thio-LISICON Li₄GeS₄ / r2SCAN+rVV10 / formation energy per atom -1.2 eV per atom
LuCoC2 (Amm2) / BEEF-vdW / formation energy per atom -0.3 eV per atom
A15 trivanadium silicide / DFT (LDA) / formation energy per atom -0.5 eV per atom; vs measured: formation enthalpy -154.9 kJ/mol (cubic)
CeMoO4Cl (Pc) / DFT-r2SCAN / formation energy per atom -2.7 eV per atom
NaCl-type ytterbium monoselenide / optB88-vdW / formation energy per atom -2.0 eV per atom; vs measured: formation enthalpy -443.9 kJ/mol (298 K)
rock-salt neodymium nitride / revPBE+D3 / formation energy per atom -1.4 eV per atom; vs measured: formation enthalpy -73 kcal/mol (NaCl type)
cadmium telluromolybdate (CdMoTeO₆) (P4̄2₁m, tetragonal) / r2SCAN, corrected for spin-orbit coupling / formation energy per atom -1.6 eV per atom
rock-salt lithium chloride / optB88-vdW / formation energy per atom -2.1 eV per atom; vs measured: formation enthalpy -94 kcal/mol
marcasite iron ditelluride (Pnnm, orthorhombic) / RPBE / formation energy per atom -0.1 eV per atom; vs measured: formation enthalpy -17.2 kcal/mol (298 K)
perovskite barium zirconium sulfide / r2SCAN-L / formation energy per atom -2.1 eV per atom
AlLiO₆Si₂ (C2/c, monoclinic) / optB86b-vdW / formation energy per atom -2.9 eV per atom; vs measured: formation enthalpy -3.166 eV/atom (α-spodumene)
jeppeite (potassium hexatitanate) / DFT-PBEsol / formation energy per atom -3.0 eV per atom